B-substituted wurtzite Al0.67Sc0.33N (16.7% cation-site substitution), (0001)-oriented film at +2% biaxial strain, single Al24Sc16B8N48 special quasirandom structure
functional: LDA
remark: not checked against measurements
ε_11^S (static, ⊥ c): 11.75
static dielectric constant along c at fixed strain: 19.86

H-covered Si0.5Ge0.5(100) surface (2×1, 1 H on each dimer atom), etch step (*Ge)2(*GeH)SiF + HF(g) → (*Ge)(*GeH)SiF2 + *GeH (HF breaking the Si-Ge back bond), Si site, starting coordination 1 F (1.61 Å) + 3 Ge (2.38, 2.39, 2.45 Å), rupture of the 2.39 Å bond, lateral cell area 1.22 nm²
functional: r2SCAN+rVV10
remark: its k-points omit Γ, so the gap may be too wide; one random arrangement of the alloy
calculated band gap of the thin slab before the reaction step, including surface states: 1.64 eV
calculated electronic band gap of the thin slab in the transition structure, with surface states included: 1.60 eV
calculated band gap of the thin slab with adsorbed products, including surface states: 1.75 eV

bare, unpassivated (110) NiAl, C atom (bonded to 3 H and C; one of 2 alike) of intact adsorbed HNEt2, adsorbed at a surface density of 1.08 × 10¹⁴ per cm²
functional: RPBE ΔSCF on r2SCAN+rVV10 geometries
remark: not checked against measurements; the hole is probably overscreened in this small cell
core-level C 1s binding-energy shift (relative to C bonded to 3 H and C in gaseous HNEt2, after adding the adsorbate-free surface's work function): -0.63 eV

N_O in a-InGaZnO4 (cooling rate 3 K/ps), charge +1, as N bonded to an O, with O bonded to In at 2.16 Å, In at 2.17 Å, and N bonded to Ga at 1.89 Å, Ga at 1.91 Å, In at 2.23 Å
functional: r²SCAN
remark: a learned potential made the glass
O-N bond length: 1.535 Å
harmonic frequency of the defect's highest localized mode with the host clamped: 817 cm-1
net Bader charge of that oxygen atom: -0.87 e
net Bader charge of that nitrogen atom: -0.97 e

2-atom Au cluster on the Cu(100) surface, most stable 3D or vertical isomer
functional: r2SCAN+rVV10
d_min(Au-Au) in the cluster: 2.52 Å
shortest interatomic distance to Cu in the surface: 2.52 Å
net atomic charge summed over the cluster, Bader method: -0.50 e
total Hirshfeld spin moment of the cluster: 0.0 Bohr magnetons
E_adh (vs. isolated cluster at its as-adsorbed geometry, positive if bound): 3.34 eV

bare Mo(110) surface, MoCl5 adsorbed on a full inhibitor layer of ethanol (bound by EtOH → C2H5O* + ½ H2; 5.9 per nm²), 1.54 nm² periodic slab, gas held at 10 Pa
functional: transition-state theory on r2SCAN+rVV10
remark: not checked against measurements; the adsorbed precursor is ionized, so this holds only at about one per cell; with estimated vibrations
log10 of the equilibrium fractional coverage by the intact molecule at 400 °C, ignoring reactions: 0.0

hydroxylated α-cristobalite SiO2(101) (single silanols, 4.9 OH/nm²), Zr atom (in Cl3H2HfO3Zr; bonded to 3 O, and to 2 O of the surface) of the adsorbed product of the step Zr-O-H* + HfCl4 → Zr-O-HfCl3* + HCl (earlier: ZrCl4 binds at O-H and loses Cl as HCl, then H2O replaces the grafted group's Cl with OH, releasing HCl (three times)), adsorbed at a surface density of 0.61 × 10¹⁴ per cm²
functional: HSE06 ΔSCF on r2SCAN+rVV10 geometries
remark: its lab check passed, but had no case like this; its calibration, in a metal, may not carry over; the product may have lower forms; less sure for a transition metal in a compound
E_B(Zr 3d5/2) (adsorbate-free surface E_vac = 0, calibrated to one experimental line): 188.55 eV

Pca2₁ Hf0.5Zr0.5O2 with 3.12% Sr on cation sites, compensated by vacancies on 1.56% of O sites, (001)-oriented film at -2% biaxial strain, single Zr16Hf15SrO63 special quasirandom structure
functional: r2SCAN+rVV10
density ρ: 8.261 g/cm³
effective polar-mode frequency: 321 cm-1

the gas-phase dissociative ionization e⁻ + BH2(AsH3) → BH(AsH3)⁺ (rearranged) + H + 2 e⁻
functional: PBE0-D3(BJ)//ωB97X-D3(BJ)
remark: not checked against measurements; the neutral has a lower form
minimum energy thermochemically required for the reaction at 0 K: 10.55 eV

Mo native oxide, modeled as a-MoO3 with 4.1 OH/nm², reaction C3H9OSi* + H2 → C3H10OSi + H* at a full inhibitor layer of (dimethylamino)trimethylsilane (bound by SiMe3(NMe2) + H* → SiC3H9* + C2H7N; 2.7 per nm²), 1.46 nm² periodic slab, gas held at 10 Pa
functional: transition-state theory on rev-vdW-DF2//r2SCAN+rVV10
remark: r2SCAN+rVV10 missed its lab check on layers' densities and losses; a higher saddle may lie on the way; one patch of a glass that a learned potential made; the loss may only thin the layer
log10 of net reaction events per site per second at 150 °C, disregarding competing reactions: -13.0
log10 of net reaction events per site per second at 250 °C, disregarding competing reactions: -10.0
log10 of net reaction events per site per second at 350 °C, disregarding competing reactions: -8.0
log10 of net reaction events per site per second at 450 °C, disregarding competing reactions: -6.5

unsupported (100) thin film of I41/amd anatase TiO2 with a thickness of 8 metal-atom layers, (2×1) cell, 10 H2O(ads)/72 Å² on each side
functional: r2SCAN+rVV10
remark: not checked against measurements
ECoN in cation layer 1 from the surface (mean of both sides): 5.5
ECoN in cation layer 2 from the surface (mean of both sides): 5.9
ECoN in cation layer 3 from the surface (mean of both sides): 5.9
ECoN in cation layer 4 from the surface (mean of both sides): 6.0

Si–N bond cleavage in Si(NH2)F2-NH2 (silicon nitride cluster model) via acid hydrolysis with aqueous H3O⁺, associative pathway, 3 additional explicit waters, etchant concentration 1 mol/L
functional: ωB97M-V/C-PCM//B3LYP-D4
remark: this method missed its lab check; the change with temperature is unreliable; another path, with a much lower barrier, may be taken instead; ωB97M-V's Si-N barriers are far below those from measured etch rates
common logarithm of the transition-state theory (TST) rate per bond per second in 1 molar etchant at 80 °C: 2.9
common logarithm of the transition-state theory (TST) rate per bond per second in 1 molar etchant at 160 °C: 4.9

baddeleyite-type hafnium(IV) oxide, strontium on the hafnium site (Sr_Hf), total magnetic moment 0 μB for q = 0 and 1 μB for q = -1, metastable configuration at q = 0
functional: DD-r2SCAN
remark: one charge is never the lowest (negative U); the host also self-traps holes; such values missed their lab check
vertical photoionisation energy for hole release from charge state 0: 5.86 eV

single gas-phase pair of neutral H and O atoms, lowest-lying state found, central collision (b = 0), energy in the centre-of-mass frame
functional: scalar-relativistic r2SCAN
remark: not checked against measurements
r_min(E = 1 eV): 0.654 Å
r_min(E = 3 eV): 0.621 Å
r_min(E = 10 eV): 0.545 Å
r_min(E = 30 eV): 0.4365 Å
r_min(E = 100 eV): 0.2952 Å
r_min(E = 300 eV): 0.1719 Å

one Ge atom filling a monovacancy 0.3 Å beneath the Ru(10-11) surface
functional: r2SCAN+rVV10 on rescaled rev-vdW-DF2 geometries
remark: the same calculation in rev-vdW-DF2 missed its lab check on pure metals
Ge_Ru defect formation energy with chemical potentials from solid Ge and solid Ru: -1.51 eV
E_segr from a like site at 4.4 Å depth to this site (negative if exothermic): -1.70 eV

(Mg, O)-codoped rock-salt Al0.75Sc0.25N with 2.08% of the cations replaced by Mg and 2.08% of the anions by O, σ = 0, single SQS configuration, Al35Sc12MgN47O
functional: LDA
remark: not checked against measurements
a-axis lattice parameter: 4.141 Å

gas-phase DEA channel SiF2(NH2)2 + e⁻ → SiF2(NH2) + NH2⁻
functional: ωB97M-V//ωB97X-D3(BJ)
remark: not checked against measurements
minimum energy thermochemically required for the reaction at 0 K: 4.43 eV

post-reaction complex for the gas-phase ligand metathesis MoOCl4 + AlH3 → MoH(O)Cl3 + AlH2Cl, spin-zero state
functional: PBE0-D3(BJ)//ωB97X-D3(BJ) (ωB97X-V for some structures)
remark: not checked against measurements
ΔH(298 K) relative to separated reactants: -208.2 kJ/mol

isolated Ru adatom on Co(0001), no reaction with the surface
functional: RPBE
remark: the same calculation in r2SCAN+rVV10 missed its lab check
−E_ads, relative to the free atom (positive for stable adsorption): 4.18 eV

ScCl2(AsH3)⁻ formation by electron attachment to gas-phase ScCl3(AsH3) with loss of a neutral chlorine atom
functional: B2GP-PLYP-D3(BJ)//ωB97X-D3(BJ)
remark: not checked against measurements; a ground state's spin is unsure
minimum energy thermochemically required for the reaction at 0 K: 4.62 eV

the gas-phase ion-pair formation e⁻ + SbH2Br → SbHBr⁺ + H⁻ + e⁻
functional: ωB97M-V//ωB97X-D3(BJ)
remark: not checked against measurements
minimum energy thermochemically required for the reaction at 0 K: 10.24 eV

β-carborundum, nickel on the carbon site (Ni_C), q = +2, Ni relaxed into a vacancy–Ni_i-like complex, phonon–electron scattering omitted, n_def = 1 × 10^20 cm^-3
functional: PBEsol (partly with r2SCAN force constants) + T-matrix and Boltzmann transport
remark: the same calculation in r2SCAN missed its lab check on dopants that give free carriers; the defect's scattering is probably a little low; may not be converged in the phonon mesh; from a small supercell, whose images affect the defect strongly
reduction in lattice thermal conductivity at 300 K: 67 %
thermal resistivity increment ΔW (300 K): 4.3 m K/kW

Si(110) surface with all other sites capped by H, band of the Ge-H stretch of GeH bonded to two Ge (one mode per cell) at the reacting site after the step GeH3* → GeH* + H2(g) (at two bonded surface atoms (Ge-GeH3 and Ge-H)), cell covering 1.3 square nanometres
functional: PBEsol
remark: not checked against measurements; the product may have lower forms
IR intensity per cell from the dynamic dipole normal to the surface: 5.7 km/mol

gas-phase DEA reaction GaFI + e⁻ → GaI + F⁻
functional: r2SCAN-D4//ωB97X-D3(BJ)
remark: not checked against measurements
minimum energy thermochemically required for the reaction at 0 K: 0.18 eV